cubic MnMoNbTa [F-43m], neutral Mn vacancy, 32-atom cell, from the pure elements
functional: DFT-LDA
remark: doubtful: it includes the strain energy of another functional's geometry
formation energy: 3.07 eV

tetragonal As4CdIn2Si [I-42m], neutral Cd antisite on the In site, 32-atom cell, from the pure elements
functional: MACE-MPA-0 (machine-learned potential)
formation energy: 0.23 eV

La5Ga2Sn [I4/mcm], neutral Sn-on-Ga antisite, 32-atom cell, from the pure elements
functional: SG4
remark: doubtful: it includes the strain energy of another functional's geometry
formation energy: -0.85 eV

trigonal IrLa3Ni2Sn3 [P31m], neutral Ir antisite on the La site, 27-atom cell, from the pure elements
functional: AM05
remark: doubtful: it includes the strain energy of another functional's geometry
formation energy: 3.65 eV

triclinic O2SnZn [P-1], neutral Sn self-interstitial, 32-atom cell, from the pure elements
functional: DFT-LDA
remark: doubtful: it includes the strain energy of another functional's geometry
formation energy: 1.14 eV

tetragonal F6Li2Sn [P4_2/mnm], neutral interstitial H, 36-atom cell, from the pure elements
functional: GGA-PBEsol
formation energy: 1.44 eV

tetragonal P2Rh5SnY [P4/mmm], neutral interstitial N, 36-atom cell, from the pure elements
functional: HSE06 hybrid DFT
remark: doubtful: it includes the strain energy of another functional's geometry
formation energy: 0.54 eV

tetragonal Pb5SSe3Te [I4mm], neutral interstitial H, 30-atom cell, from the pure elements
functional: DFT-LDA
formation energy: 1.52 eV

trigonal As2K5Rb [P3m1], neutral interstitial Cu, 24-atom cell, from the pure elements
functional: HSE06 hybrid DFT
remark: doubtful: it includes the strain energy of another functional's geometry
formation energy: 1.38 eV

TiPd6In [P4/mmm], neutral Pd vacancy (next to 2 In, 8 Pd and 2 Ti), 32-atom cell, from the pure elements
functional: DFT-LDA
remark: doubtful: it includes the strain energy of another functional's geometry
formation energy: 2.20 eV

tetragonal HfRh6Ti [P4/mmm], neutral Rh antisite on the Ti site, 32-atom cell, from the pure elements
functional: PET-MAD-S 1.6 (machine-learned potential)
formation energy: 3.16 eV

Ge15C [P1], neutral Ge vacancy (site 3 of 15), 32-atom cell, Ge-rich
functional: GGA-PBEsol
formation energy: 1.87 eV

monoclinic Cd3MgS3Te [Cm], neutral S vacancy (site 4 of 6), 32-atom cell, from the pure elements
functional: DFT-LDA
remark: doubtful: it includes the strain energy of another functional's geometry
formation energy: 3.13 eV

monoclinic GaLa3O [C2/m], neutral O vacancy, 30-atom cell, from the pure elements
functional: r2SCAN meta-GGA
formation energy: 6.32 eV

In6AlP2As5 [Cm], neutral In vacancy (site 3 of 6), 42-atom cell, from the pure elements
functional: rev-vdW-DF2
remark: doubtful: it includes the strain energy of another functional's geometry
formation energy: 2.81 eV

tetragonal Br5Cs2NbS [I4mm], neutral Br vacancy (site 1 of 2), 36-atom cell, from the pure elements
functional: r2SCAN+D3(BJ)-ATM
formation energy: 1.75 eV